DFT results

GaRuSc (P-62m) was studied in DFT (LDA), where its D(E) averaged from about 0.2 eV below to about 0.2 eV above E_F equals 0.580 states/eV per atom.
HgMg5S2Se2Te2 (P1) was studied in DFT (r2SCAN), where its min. optical phonon freq. at Γ (imag. as negative) equals 37.23 1/cm.